We ran GW (G0W0 from r2SCAN) on cubic perovskite CsCaF3 (Pm-3m) (start: r²SCAN) and found that its calculated band gap is 11.4 eV. When CrF2 (Pbca) is calculated with r2SCAN+U+rVV10, the formation energy is -2.7 eV/atom. When CrF2 (P21/c) is measured, the formation enthalpy is -181 kcal/mol (single crystal, 298 K). We ran r2SCAN+rVV10 on As1 K3 (P6_3/mmc) and found that its density is 2.19 g/cm³, its energy above competing phases is -95 meV/atom and its cohesive energy is 1.93 eV/atom. In experiments on it, the density is 2.14 g/cm³ (hexagonal, calculated from crystal structure). When Cs1 Fe1 O2 (I-42d) (gap: own, wavelength: 589, thickness: 500) is calculated with r2SCAN+U with independent particles and r2SCAN+U's gap, at 589 nm, the refractive index at 589 nm, if that lies below the direct gap is 2.09 and the birefringence at 589 nm, if that lies below the direct gap is 0.040. When Co1 Fe2 K1 Na1 O5 (P2_1) is calculated with DFT-r2SCAN, the density is 3.76 g/cm³, the energy above competing phases is 70 meV/atom and the cohesive energy is 4.63 eV/atom. When Br1 I3 Nb1 (Cm) is calculated with r2SCAN+D4, the volume is 35 Å³/atom. When Si1 Th2 (I4/mcm) is calculated with DFT-r2SCAN, the bulk modulus is 82 GPa. When Ag1 Cl6 Cs2 Lu1 (Fm-3m) is calculated with DFT-r2SCAN, the formation energy is -2.2 eV/atom.